DFT results

Ga1 P1, P-site Ge (Ge_{P}), charge -1 by PBEsol (partly with r²SCAN force constants) + T-matrix (remark: not checked against measurements; the defect's scattering is probably a little low; a weak resonance can come from the cell's size) → phonon-scattering resonance frequency f_res 2.3 THz
bromellite (BeO), Be-site Hf (Hf_{Be}), charge +2 by HSE06 (partly with r²SCAN force constants) + T-matrix (remark: not checked against measurements; the defect's scattering is probably a little low; a weak resonance can come from the cell's size; rough, as a distortion around the defect is nearly unstable) → phonon-scattering resonance frequency f_res 2.9 THz
cubic BAs (F-43m), B-site In (In_{B}), neutral by r²SCAN + T-matrix (remark: not checked against measurements) → phonon-scattering resonance frequency f_res 2.8 THz
B1 N1 (F-43m), O interstitial (O_{i}), neutral by HSE06 (partly with r²SCAN force constants) + T-matrix (remark: not checked against measurements; from a small supercell, whose images affect the defect strongly) → phonon-scattering resonance frequency f_res 8.0 THz
zinc-blende AlP (F-43m), Sb on P's site, neutral by HSE06 (partly with r²SCAN force constants) + T-matrix (remark: not checked against measurements) → phonon-scattering resonance frequency f_res 2.5 THz
In1 P1, In-site Al (Al_{In}), neutral by r²SCAN + T-matrix (remark: not checked against measurements) → phonon-scattering resonance frequency f_res 3.1 THz
4H-SiC, C-site Nb (Nb_{C}), 4H polytype, quasi-cubic (k) C site, charge +1, Nb relaxed off the site by PBEsol (partly with r²SCAN force constants) + T-matrix (remark: not checked against measurements; the defect's scattering is probably a little low; a weak resonance can come from the cell's size; from a small supercell, whose images affect the defect strongly) → phonon-scattering resonance frequency f_res 3.8 THz
ZnInGaO4 (R3m), Er on Ga's site, ordered model, neutral by PBEsol (partly with r²SCAN force constants) + T-matrix (remark: not checked against measurements; the real, disordered material conducts heat much less well) → phonon-scattering resonance frequency f_res 2.2 THz